## Na2BiFeO4 (P2/m), on the lattice of Na2TlFeO4
r2SCAN meta-GGA results
remark: doubtful
hole mass (harmonic mean over directions): 0.820 m_e